Computed values

InGaZnO4 quenched into the amorphous state at 3 K ps⁻¹, Ga atom (bonded to 6 O at 1.95 to 2.05 Å), pristine structure from quench run 5
functional: r²SCAN with semicore states
remark: such values missed their lab check; a learned potential made the glass; the sign means little, as η is near 1
⁷¹Ga quadrupole coupling C_Q (eQV_zz/h): -7.9 MHz

gas-phase silylation Rh(acac)(cod) + SiH4 → Rh(SiH3)(cod) + Hacac, Hacac: acetylacetone (enol), acac: acetylacetonate, cod: 1,5-cyclooctadiene
functional: PBE0-D3(BJ)//ωB97X-D3(BJ)
remark: not checked against measurements
ΔH_r(T = 298 K): 128.6 kJ mol⁻¹

the reaction Ru(dmbd)(CO)3* + O* → Ru(CO)3* + CH3C(CH2)C(CH2)(CH3)O* on Ru(0001), dmbd: 2,3-dimethylbutadiene
functional: harmonic transition-state theory on r²SCAN+rVV10//rev-vdW-DF2
remark: the same calculation in rev-vdW-DF2 missed its lab check on barriers; only an estimate, as no saddle converged
lg(k_rev/s⁻¹) at 300 °C, site-normalised, unit coverages: 0.8

a-SiO2 with OH coverage of 4.1 nm⁻², Cl atom (bonded to Si; accepting an H bond from O; one of 2 alike) of intact adsorbed SiCl2, surface coverage 0.69 nm⁻²
functional: PBEsol ΔSCF on r²SCAN+rVV10 geometries
remark: its lab check passed, but had no case like this; one small patch, and a learned potential made the glass; the surface is metastable, as it has a lower form; at best metastable, as a reacted form is lower
Cl 2p3/2 core-level binding energy (CLBE, from the surface's pre-adsorption vacuum level, aligned to one measured peak): 204.84 eV